Formula	Space group	Case	Theory	Remark	γ_surf [J/m^2]
orthorhombic Sr2GdO4 (strontium gadolinium oxide)	Pbam	(010) surface, 15.1 Å thick layer	PBEsol	-	0.96
cubic Ir2Si (iridium silicide)	Fm-3m	(110) surface, 11.9 Å thick layer	HSEsol	doubtful: it includes the strain energy of another functional's geometry	2.46
tetragonal CuYOSe(100) surface	P4/nmm	7.7 Å thick layer	WC	doubtful: it includes the strain energy of another functional's geometry	1.07
rhombohedral LaScP2 (lanthanum scandium phosphide)	R-3m	(11-20) surface, 11.9 Å thick layer	LDA	doubtful: it includes the strain energy of another functional's geometry	1.49
tetragonal BaAuZn2Si (barium gold zinc silicide)	I4mm	(100) surface, 8.8 Å thick layer	PBEsol	-	0.88
orthorhombic dicalcium plumbide(100) surface	Pnma	14.7 Å thick layer	LDA	doubtful: it includes the strain energy of another functional's geometry	0.74
orthorhombic BaZnSe2 (barium zinc selenide)	Pnma	(001) surface, 7.6 Å thick layer	HSE06	-	0.50
Sc6O5	C2/m	(010) surface, 9.4 Å film	MACE-MPA-0 (machine-learned potential)	-	1.35